Relaxed structures from a DFT study of an Al vacancy near the interface of Si3N4 on the polar faces of Al0.25Ga0.75N

They can include metastable forms and reference structures, such as a clean host or a free molecule. Learned potentials proposed many of the starting structures, and made any amorphous part.

A periodic cell (Al39Ga110H42N292Si100, charge +2, net moment 1 μB), relaxed in HSE06:
583
Lattice="11.0371 11.4701 0 -11.9201 11.4701 0 -0.3003 -0.2072 23.7841" pbc="T T T"
H -4.218 10.336 0.015
H 7.29 10.277 0.049
N 0.04 6.641 0.529
N -1.731 12.682 0.469
N 9.754 12.679 0.476
N -0.407 18.111 0.531
N -2.305 4.416 0.675
N -2.751 15.891 0.679
N 0.752 3.534 0.836
N -0.926 9.69 0.812
N -7.176 11.086 0.769
N 4.301 11.085 0.782
N -4.938 13.468 0.811
N 6.55 13.457 0.836
N -8.092 14.196 0.834
N 3.386 14.198 0.827
N 0.303 15.004 0.83
N -5.84 16.519 0.779
N 5.647 16.507 0.755
N 1.681 20.381 0.839
N -1.36 21.161 0.828
N -3.175 7.384 0.914
N -6.237 8.053 0.907
N 2.122 8.911 0.852
N -3.628 18.861 0.942
N 3.11 5.819 0.996
N 5.235 8.063 0.96
N -4.02 10.434 0.999
N 7.464 10.418 1.035
N -10.284 11.896 0.961
N 1.186 11.901 0.962
N 2.656 17.289 0.963
Ga -3.183 13.979 1.235
Ga 8.315 13.98 1.232
Ga -1.34 7.867 1.329
Al -2.239 10.979 1.305
Al 9.252 10.979 1.314
Al -0.052 13.164 1.345
Ga -1.782 19.337 1.326
Al 0.407 1.69 1.351
Ga -0.525 4.886 1.388
Ga -3.645 5.586 1.43
Ga 1.781 7.057 1.378
Al 0.822 10.197 1.408
Ga 6.093 11.748 1.407
Ga -5.39 11.758 1.42
Ga -8.556 12.374 1.431
Ga 2.911 12.382 1.404
Ga -6.242 14.679 1.4
Ga 5.24 14.681 1.382
Ga 2.126 15.579 1.441
Ga -0.974 16.354 1.386
Ga -4.091 17.051 1.442
Al 4.322 17.752 1.441
Ga 1.342 18.535 1.362
Al 0.398 21.669 1.417
Ga 2.578 4.104 1.46
Al 4.764 6.29 1.488
Ga -4.493 8.643 1.535
Ga -7.578 9.34 1.489
Ga 3.882 9.343 1.517
Ga 6.975 8.633 1.592
N -2.68 2.525 3.248
N -2.265 10.949 3.225
N 9.229 10.946 3.239
N -3.137 14 3.25
N 0.36 1.766 3.27
N -0.514 4.856 3.303
N -1.379 7.849 3.291
N 0.838 10.094 3.305
N -0.1 13.242 3.264
N 5.217 14.807 3.349
N -0.963 16.328 3.303
N -1.823 19.321 3.294
N 0.42 21.554 3.327
N 2.575 4.069 3.413
N -3.653 5.556 3.358
N -6.653 6.34 3.365
N 4.822 6.388 3.44
N 1.726 7.118 3.358
N -4.533 8.624 3.445
N -7.582 9.332 3.416
N -5.401 11.691 3.369
N 6.082 11.684 3.404
N -8.427 12.438 3.381
N 3.032 12.452 3.386
N -6.267 14.821 3.366
N 2.123 15.539 3.393
N -4.102 17.03 3.373
N 1.287 18.595 3.364
N 6.925 8.624 3.517
N 3.875 9.366 3.471
Ga -1.372 1.256 3.932
Ga -2.272 4.304 3.936
Al 3.026 5.848 3.923
Ga -0.947 9.657 3.927
Ga -10.23 11.926 3.906
Ga 1.211 11.919 3.879
Ga -1.839 12.719 3.927
Ga -4.931 13.499 3.918
Ga 6.566 13.517 3.891
Ga -2.722 15.763 3.945
Al 2.599 17.315 3.898
Ga -1.364 21.122 3.923
Ga 0.802 3.533 3.958
Ga -0.034 6.62 3.997
Ga -3.15 7.354 3.969
Al -6.263 8.09 4.005
Al 2.085 8.862 4.042
Ga -4.035 10.446 3.96
Ga 7.473 10.443 3.959
Ga -7.138 11.153 4.03
Ga 4.32 11.177 3.953
Ga -8.021 14.237 3.989
Ga 3.457 14.26 3.96
Ga 0.352 15.002 3.95
Al 5.649 16.545 3.962
Al -5.838 16.55 3.989
Ga -0.472 18.084 3.982
Ga -3.583 18.81 3.973
Al 1.7 20.333 3.99
Al 5.173 8.145 4.072
N -5.369 5.049 5.849
N 1.962 8.794 5.846
N 2.563 17.321 5.833
N -1.371 1.234 5.89
N 0.775 3.542 5.918
N -2.229 4.305 5.891
N 2.992 5.853 5.864
N -0.062 6.528 5.949
N -3.15 7.365 5.908
N -6.287 8.132 5.886
N -9.309 8.853 5.893
N -0.992 9.67 5.878
N -4.076 10.464 5.914
N 7.457 10.457 5.92
N -10.222 11.932 5.886
N 1.235 11.929 5.867
N -1.836 12.703 5.885
N -4.938 13.439 5.897
N 6.57 13.463 5.876
N -8.027 14.228 5.934
N 3.459 14.253 5.907
N 0.332 15.015 5.911
N -2.669 15.774 5.9
N -5.819 16.543 5.878
N -0.461 18.024 5.935
N -3.56 18.818 5.914
N -1.37 21.116 5.879
N -7.116 11.134 5.982
N 5.171 8.217 6.074
Ga -2.679 2.526 6.505
Ga 2.561 4.049 6.522
Al -0.501 4.792 6.515
Ga -3.602 5.568 6.488
Ga -6.701 6.329 6.505
Al 1.691 7.119 6.465
Ga -1.366 7.88 6.514
Ga -4.505 8.651 6.495
Ga 7.123 8.657 6.549
Al -7.58 9.368 6.518
Ga -10.627 10.148 6.545
Ga 0.828 10.106 6.498
Ga -2.294 10.923 6.531
Ga 9.275 10.929 6.546
Al -5.382 11.689 6.526
Al 6.301 11.761 6.538
Ga 2.903 12.543 6.53
Ga -0.086 13.215 6.543
Ga -3.167 13.971 6.508
Ga -6.255 14.726 6.534
Ga 5.235 14.751 6.519
Ga 2.111 15.555 6.51
Al -0.937 16.271 6.518
Ga -4.039 17.017 6.51
Al 1.291 18.569 6.483
Ga -1.767 19.337 6.535
Ga 0.403 1.74 6.553
Ga 4.734 6.268 6.572
Ga -8.465 12.436 6.562
N 4.549 9.294 6.717
N 4.407 9.268 7.969
N -2.712 2.492 8.445
N -0.488 4.764 8.416
N -3.648 5.544 8.426
N 1.734 7.073 8.385
N -4.532 8.621 8.443
N -7.551 9.323 8.409
N -5.386 11.68 8.432
N 6.129 11.684 8.389
N -0.918 16.251 8.415
N -4.079 17.008 8.443
N 1.302 18.555 8.374
N 0.424 1.691 8.525
N 2.612 3.999 8.486
N 4.839 6.246 8.503
N -6.646 6.307 8.466
N -1.37 7.905 8.47
N 7.045 8.6 8.462
N -10.621 10.184 8.517
N 0.827 10.187 8.505
N -2.283 10.92 8.489
N 9.234 10.91 8.491
N 2.992 12.442 8.463
N -8.495 12.465 8.525
N -0.019 13.16 8.513
N -3.159 13.964 8.451
N -6.282 14.73 8.492
N 5.197 14.746 8.473
N 2.175 15.465 8.467
N -1.774 19.37 8.473
Ga -2.283 4.304 9.03
Al -5.368 5.033 9.046
Ga -0.079 6.558 9.02
Ga -3.172 7.354 9.01
Al 5.381 7.942 9.022
Al -6.254 8.084 9.024
Ga 4.351 11.161 8.965
Ga -2.704 15.76 9.034
Ga -0.449 18.056 9.03
Ga -3.527 18.785 9.039
Ga -1.375 1.233 9.113
Ga 0.848 3.498 9.138
Ga 3.019 5.784 9.119
Ga -9.313 8.849 9.11
Ga -4.066 10.403 9.086
Ga 7.475 10.395 9.101
Ga -7.167 11.126 9.065
Ga -1.835 12.701 9.109
Ga -4.933 13.449 9.097
Ga 6.556 13.491 9.09
Al -8.018 14.214 9.107
Al 3.468 14.235 9.086
Ga 0.407 14.977 9.127
Al -5.785 16.446 9.072
Ga 2.592 17.279 9.088
Ga 1.831 8.76 9.197
Ga -0.978 9.695 9.191
Al -10.194 11.914 9.169
Al 1.262 11.909 9.151
Ga -1.334 21.155 9.202
N -2.284 4.301 10.949
N -5.35 4.982 10.938
N -0.015 6.628 10.942
N -3.136 7.368 10.917
N -6.265 8.072 10.911
N 5.219 8.068 10.87
N 4.279 10.99 10.889
N -3.562 18.833 10.935
N -4.048 10.4 11.049
N 7.44 10.4 11.042
N -7.211 11.035 11.004
N -1.847 12.754 11.05
N 6.595 13.433 11.044
N -8.012 14.225 11.006
N 3.465 14.207 10.975
N -2.714 15.771 10.954
N -5.779 16.451 10.957
N 2.529 17.294 11.032
N -0.449 18.097 10.951
N -1.409 1.285 11.05
N 0.823 3.484 11.132
N 2.969 5.827 11.051
N -9.296 8.793 11.075
N 2.173 8.788 11.064
N -10.232 11.91 11.088
N 1.246 11.9 11.056
N -4.876 13.438 11.065
N 0.385 14.951 11.12
N -0.924 9.744 11.208
N -1.357 21.214 11.212
Ga -0.512 4.846 11.535
Ga -0.943 16.323 11.536
Al -2.689 2.568 11.578
Ga -3.619 5.61 11.584
Ga 4.79 6.241 11.564
Ga -6.692 6.261 11.558
Ga -1.387 7.885 11.606
Ga -4.497 8.583 11.565
Ga 7.003 8.582 11.563
Al 3.938 9.235 11.572
Al -7.548 9.252 11.603
Ga -5.456 11.626 11.6
Ga 6.026 11.621 11.57
Al -0.084 13.166 11.638
Al -3.129 14.039 11.583
Ga -6.246 14.676 11.647
Ga 5.226 14.686 11.627
Ga -4.046 17.071 11.597
Ga -1.803 19.358 11.616
Al 0.358 1.693 11.652
Al 1.665 7.029 11.699
Ga -8.443 12.421 11.71
Ga 3.033 12.407 11.653
Al 1.236 18.529 11.681
Ga 2.608 4.031 11.797
Ga -2.357 11.023 11.769
Ga 9.146 11.019 11.77
Ga 2.165 15.513 11.78
Ga -10.525 10.106 11.876
Ga 0.923 10.124 11.893
H 0.23 1.489 13.227
H 3.241 12.493 13.224
H -0.172 12.938 13.213
H -8.229 12.58 13.288
N -2.54 2.936 13.379
N -4.504 8.265 13.448
N 6.976 8.267 13.44
N -5.824 11.493 13.431
N 5.648 11.488 13.398
N -2.971 14.41 13.385
N -0.683 5.19 13.454
N -3.403 5.758 13.493
N -6.467 6.093 13.451
N 5.011 6.097 13.454
N 1.382 7.154 13.547
N -1.495 7.803 13.493
N 4.052 8.681 13.52
N -1.12 16.661 13.457
N -3.84 17.229 13.504
N 0.95 18.62 13.549
N -1.929 19.275 13.501
N -7.423 8.678 13.552
N 2.948 4.279 13.663
N -6.347 14.604 13.738
N 5.126 14.592 13.719
N 2.508 15.737 13.651
N -9.906 9.827 13.813
N 1.566 9.829 13.802
N -2.897 11.468 13.806
N 8.584 11.457 13.796
H -0.021 4.525 13.885
Si -2.33 4.556 13.932
H -7.215 9.61 13.944
H 4.257 9.615 13.91
H 6.098 14.847 13.93
Si -2.762 16.028 13.938
H -0.458 15.996 13.886
Si -3.092 7.402 14.01
Si -5.994 7.605 14.043
Si 5.487 7.607 14.04
H -5.378 14.86 13.956
Si -3.524 18.872 14.012
Si -0.226 6.832 14.12
Si -0.655 18.303 14.122
Si -7.371 16.116 14.224
Si 4.106 16.116 14.214
H 0.455 2.642 14.313
Si 2.379 8.342 14.31
H 0.013 14.109 14.313
Si 1.94 19.812 14.317
H -2.159 10.978 14.363
H 9.32 10.967 14.359
Si -4.521 11.19 14.493
Si 6.955 11.176 14.469
Si -6.303 12.819 14.469
Si 5.183 12.816 14.455
Si -3.074 13.193 14.572
Si 8.408 13.184 14.562
N 0.554 3.388 15.009
N 0.115 14.854 15.009
Si 2.173 3.904 15.132
Si -10.578 10.604 15.11
Si 0.896 10.603 15.108
N 6.827 12.841 15.132
Si 1.733 15.373 15.124
N -4.651 12.856 15.155
N -10.389 12.275 15.38
N 1.091 12.272 15.376
N -0.804 10.652 15.526
N -1.245 22.122 15.527
N -2.278 4.308 15.596
N -2.714 15.779 15.603
N 5.684 7.659 15.746
N -3.021 7.85 15.712
N -8.549 14.217 15.71
N 2.931 14.212 15.7
N -3.462 19.323 15.713
N -1.375 1.833 15.76
N -5.794 7.653 15.752
N -4.892 10.179 15.79
N 6.583 10.177 15.775
N -7.257 11.949 15.775
N 4.223 11.945 15.755
N -1.813 13.305 15.766
N -0.394 6.785 15.866
N 4.257 16.304 15.943
N -0.832 18.255 15.869
Si -0.862 3.455 16.028
N -8.673 8.047 16.006
N 2.811 8.052 15.991
Si -1.299 14.925 16.032
N -7.222 16.311 15.95
Si -0.092 0.807 16.136
Si -0.533 12.277 16.137
Si -8.894 12.656 16.148
Si 2.586 12.653 16.141
H -2.447 5.096 16.205
H -2.881 16.567 16.212
N 1.502 16.723 16.249
N 1.941 5.258 16.252
Si -4.449 8.589 16.293
Si 7.031 8.59 16.292
Si -1.68 7.58 16.749
Si -7.109 7.933 16.747
Si 4.369 7.934 16.742
N -10.197 10.021 16.746
N 1.279 10.013 16.738
Si -6.21 10.87 16.782
Si 5.27 10.869 16.771
Si -7.388 14.821 16.849
Si 4.09 14.816 16.841
Si -2.118 19.051 16.751
H -5.505 13.536 16.935
H 5.973 13.529 16.932
Si 0.485 5.75 17.009
Si 0.047 17.22 17.01
Si 3.433 5.401 17.058
Si -0.37 10.196 17.147
Si 2.995 16.867 17.054
Si -0.81 21.668 17.148
Si -8.972 9.164 17.447
Si 2.507 9.165 17.445
N -7.24 9.579 17.376
N 4.238 9.582 17.369
N -0.414 4.215 17.467
N -0.851 15.686 17.471
N -6.232 13.839 17.586
N 5.242 13.829 17.578
H -4.672 6.054 17.698
H -5.114 17.525 17.703
N -1.186 8.915 17.785
N -9.331 12.835 17.791
N 2.154 12.828 17.786
N -1.627 20.386 17.787
N -0.147 0.314 17.857
N -2.08 6.43 17.943
N 4.045 6.714 17.949
N -0.583 11.783 17.857
N -2.523 17.903 17.945
N 3.609 18.175 17.95
N -4.402 8.772 18.006
N 7.072 8.776 18.005
N -5.081 11.597 18.034
N 6.395 11.593 18.029
N 3.491 4.015 18.063
N 3.052 15.478 18.057
H -9.888 12.099 18.195
H 1.591 12.094 18.186
N 0.599 6.752 18.437
N 0.158 18.221 18.44
H -3.18 13.619 18.528
H 8.296 13.619 18.539
Si -3.552 5.997 18.652
Si -4.116 10.366 18.73
Si 7.363 10.366 18.733
Si -3.993 17.469 18.657
Si -9.249 14.209 18.8
Si 2.232 14.204 18.796
Si -1.418 3.895 18.908
Si -1.861 15.366 18.91
N -1.828 2.213 18.977
Si -6.018 12.759 19.015
Si 5.457 12.753 19.011
N -2.27 13.684 18.972
N -3.124 4.433 19.2
Si -0.914 6.519 19.227
N -9.371 8.851 19.183
N 2.106 8.853 19.181
N -3.567 15.907 19.21
Si -1.355 17.99 19.231
Si -1.116 0.688 19.273
N -2.505 10.678 19.349
Si -1.558 12.159 19.272
N 8.972 10.678 19.352
Si -1.376 9.302 19.485
Si -1.816 20.773 19.486
Si -4.982 8.129 19.569
Si 6.495 8.131 19.57
Si 4.267 6.287 19.672
Si 3.828 17.756 19.671
N 1.297 3.038 19.827
Si 1.598 7.272 19.784
N -6.942 11.415 19.814
N 4.537 11.408 19.817
N 0.861 14.507 19.825
Si 1.159 18.742 19.785
N -0.548 4.985 19.933
N -0.99 16.455 19.935
N -8.109 13.775 19.985
N 3.374 13.766 19.979
N -6.503 16.387 20.033
N 4.98 16.38 20.028
N 2.558 5.869 20.124
N -3.985 6.865 20.102
N -6.589 7.931 20.12
N 4.888 7.935 20.119
N 2.118 17.336 20.124
N -4.427 18.34 20.105
N -1.586 7.78 20.168
N -4.842 9.758 20.17
N 6.637 9.759 20.175
N -5.527 13.965 20.233
N 5.955 13.957 20.225
N -2.03 19.252 20.172
Si -4.375 4.058 20.292
Si -4.822 15.536 20.301
N -0.031 9.896 20.434
Si -9.762 10.07 20.421
Si 1.713 10.069 20.421
N -9.784 11.797 20.36
N 1.694 11.795 20.36
N -0.47 21.366 20.434
Si 1.124 4.666 20.468
Si 0.685 16.136 20.465
Si -7.03 14.848 20.619
Si 4.452 14.842 20.609
Si -6.697 9.747 20.652
Si 4.78 9.743 20.655
Si -8.151 12.211 20.656
Si 3.327 12.205 20.656
Si 1.127 1.607 20.906
Si 0.683 13.076 20.903
N -0.492 0.94 20.998
H -0.389 10.707 20.952
N -0.935 12.414 20.996
H -0.828 22.177 20.952
Si -2.791 7.38 21.318
H 0.145 8.229 21.345
Si -3.234 18.852 21.324
H -0.293 19.7 21.346
N 0.693 7.371 21.396
N 0.251 18.84 21.397
N -8.34 9.897 21.518
N 3.136 9.893 21.522
Si -4.218 10.095 21.767
Si 7.258 10.095 21.773
N -4.134 4.326 22.032
N 7.931 11.749 22.023
N -3.55 11.752 22.013
N -4.584 15.809 22.042
N 0.773 4.836 22.183
N -1.936 6.035 22.212
N -3.281 8.746 22.177
N 8.192 8.746 22.19
N 0.33 16.306 22.181
N -2.381 17.508 22.216
N -5.949 10.155 22.255
N 5.528 10.152 22.264
H -4.361 12.307 22.303
H 7.119 12.311 22.295
N -7.855 12.42 22.334
N 3.618 12.414 22.339
N -7.418 15.126 22.275
N 4.065 15.118 22.266
Si -1.667 1.26 22.369
N 1.663 2.302 22.397
N -1.372 3.039 22.384
H -6.019 6.15 22.387
H 5.451 6.158 22.404
Si -2.116 12.733 22.367
N 1.22 13.774 22.394
N -1.822 14.513 22.381
Si -0.171 6.246 22.488
Si -0.614 17.716 22.486
Si -2.522 4.412 22.683
Si -2.971 15.886 22.687
Si -7.429 10.836 22.801
Si 4.045 10.829 22.803
Si -6.17 16.237 22.8
Si 5.319 16.23 22.781
Si 0.367 3.357 22.894
Si -8.503 13.891 22.895
Si 2.973 13.893 22.886
Si -0.082 14.828 22.888
H 1.908 8.691 23.617
H -1.288 9.457 23.574
H 1.451 20.165 23.603
H -1.707 20.936 23.589
H -3.526 7.346 23.689
H -6.507 7.902 23.672
H 4.969 7.908 23.724
H -3.994 18.837 23.718
